Calculated properties

With PBEsol, we obtain for the Σ3 (112)[1-10] symmetric tilt CSL boundary in CsCl-type IrAl with Ir substituted by S (areal solute density 1/0.88 nm⁻²) (remark: not checked against measurements) a ΔE_seg for the lowest-energy segregation site, bulk IrAl substitutional reference (negative = attractive) of -1.23 eV.